Ga4SeS3 in P3m1, trigonal, -1.2% [1-100] uniaxial strain / PBE+D3(BJ) / V/N: 22.3 Å3/atom